| Crystal | Space group | Theory | Result |
|---|---|---|---|
| monoclinic Pb$_2$SnF$_8$ | C2/m | r²SCAN | average Bader volume of Pb 21.4 Å^3; average Bader volume of Sn 9.3 Å^3; average Bader volume of F 16.1 Å^3 |
| orthorhombic ordered ScMg$_{2.5}$Zn$_{0.5}$ | Amm2 | r²SCAN | bulk resistivity times mean free path along the axis where the product is largest 16.1 ×10⁻¹⁶ Ω m² |